First-principles data

Calculations on Sb on Dy's site in Dy2O3 [Ia-3] (on the 8a site with 6 O neighbours at a mean 2.28 Å, with the pure elements as reservoirs) with HSE06 (remark: the guest's 4f shell is frozen; not checked against measurements) yield a formation energy (EF = Eg/2) of 5.83 eV, a ground-state defect charge for EF − EV = Eg/2 of 2 e, a formation energy at the VBM for charge state +2 of 0.36 eV, a formation energy at the VBM for charge state 0 of 6.86 eV and a formation energy at the VBM for charge state -2 of 16.23 eV.
Calculations on Pb_Si in β-silicon nitride (ground-state configuration in each charge state) with HSE06 (remark: not checked against measurements) yield a lowest of the three principal elastic dipole components, charge -2, Fermi level pinned to the VBM (positive = lattice dilation) of 9.5 eV, an intermediate principal component of the defect elastic dipole in charge state -2, Fermi energy at the valence-band maximum, positive for a defect that expands the host of 11.5 eV and a highest elastic dipole principal value for the defect with charge -2, Fermi level at the top of the valence band (expansion positive) of 34.9 eV.